{"compound": "HfSeHBr", "space_group": "R3m", "method": "r2SCAN+SOC", "hole effective mass (harmonic mean over directions) [m0]": 0.665}
{"compound": "Cl3FK2V", "space_group": "Immm", "method": "r2SCAN+rVV10", "remark": "not the ground state", "hole effective mass (harmonic mean over directions) [m0]": 2.442, "maximum site-projected spin moment [μB]": 2.384}
{"compound": "Al2GaP2Sb", "space_group": "Cm", "method": "r2SCAN-L", "remark": "doubtful", "hole effective mass (harmonic mean over directions) [m0]": 0.423}
{"compound": "In2SeTe", "space_group": "P2/m", "method": "r2SCAN+D3(BJ)", "hole effective mass (harmonic mean over directions) [m0]": 0.192, "shear modulus (VRH average) [GPa]": 12.72, "polycrystalline Young's modulus (Hill) [GPa]": 32.31, "mixing energy relative to InTe and InSe in the R-3m structure [meV/atom]": 9.59, "Poisson's ratio (Voigt–Reuss–Hill average)": 0.270}
{"compound": "ilmenite-type zinc metagermanate", "space_group": "R-3", "method": "PBEsol", "hole effective mass (harmonic mean over directions) [m0]": 2.107, "shear modulus (VRH average) [GPa]": 56.16, "polycrystalline Young's modulus (Hill) [GPa]": 153.1, "C11 [GPa]": 356.4, "C12 [GPa]": 161.0, "C13 [GPa]": 101.6}
{"compound": "MgO5V2", "space_group": "Cmcm", "method": "HSE06", "remark": "doubtful", "hole effective mass (harmonic mean over directions) [m0]": 5.355}
{"compound": "AsPRh", "space_group": "P2_1", "method": "HSE12", "remark": "doubtful", "hole effective mass (harmonic mean over directions) [m0]": 0.415}
{"compound": "Pb2S3Sn2Te", "space_group": "Amm2", "method": "TASK", "hole effective mass (harmonic mean over directions) [m0]": 0.137}
{"compound": "Ba3Mg5Sb6Zn", "space_group": "P31m", "method": "r2SCAN", "hole effective mass (harmonic mean over directions) [m0]": 0.245, "mixing energy relative to BaZn2Sb2 and BaMg2Sb2 in the P-3m1 structure [meV/atom]": 4.899}
{"compound": "Mg2Se4SnZn", "space_group": "I-42m", "method": "HSE06", "hole effective mass (harmonic mean over directions) [m0]": 0.672}
{"compound": "Al2As6BGa3", "space_group": "Cm", "method": "PBEsol", "hole effective mass (harmonic mean over directions) [m0]": 0.111}
{"compound": "GaInS2Se", "space_group": "Cm", "method": "PBEsol", "remark": "doubtful: the gap is so narrow that the bands may be inverted", "hole effective mass (harmonic mean over directions) [m0]": 0.837}
{"compound": "BaNiO2", "space_group": "P3_121", "method": "LDA+U", "hole effective mass (harmonic mean over directions) [m0]": 1.843, "maximum site-projected spin moment [μB]": 1.663}
{"compound": "Ga2BAs2Sb", "space_group": "Imm2", "method": "r2SCAN+D3(BJ)+SOC", "hole effective mass (harmonic mean over directions) [m0]": 0.132}
{"compound": "Ga4Li4S4SeTe3", "space_group": "P1", "method": "r2SCAN", "hole effective mass (harmonic mean over directions) [m0]": 0.598, "mixing energy relative to LiGaSTe and LiGaSSe in the Cc structure [meV/atom]": 5.036}
{"compound": "CdHg2PbS6Zn2", "space_group": "P1", "method": "GLLB-SC", "hole effective mass (harmonic mean over directions) [m0]": 0.650}
{"compound": "Al5P3Sb2", "space_group": "Imm2", "method": "AK13", "hole effective mass (harmonic mean over directions) [m0]": 0.368}
{"compound": "Pb6SSe2Te3", "space_group": "Pmm2", "method": "GAM", "hole effective mass (harmonic mean over directions) [m0]": 0.243}
{"compound": "Mg2SeTe", "space_group": "P4/mmm", "method": "mBEEF", "remark": "doubtful", "hole effective mass (harmonic mean over directions) [m0]": 0.398}
{"compound": "Rb2K2Mg4BiSb3", "space_group": "I4mm", "method": "r2SCAN", "remark": "doubtful", "hole effective mass (harmonic mean over directions) [m0]": 0.518}
{"compound": "F6GeK2Mn", "space_group": "R-3", "method": "r2SCAN", "hole effective mass (harmonic mean over directions) [m0]": 0.805, "maximum site-projected spin moment [μB]": 4.393}
{"compound": "Ga2In2S3Se", "system": "sheet", "method": "PBEsol+D3", "remark": "doubtful", "hole effective mass (harmonic mean over directions) [m0]": 3.394}
{"compound": "Ga2O5Si", "space_group": "Cmcm", "method": "HSE06", "hole effective mass (harmonic mean over directions) [m0]": 1.419}
{"compound": "Sr4NbSb3O14", "space_group": "Cm", "method": "SOGGA11", "remark": "doubtful", "hole effective mass (harmonic mean over directions) [m0]": 1.820}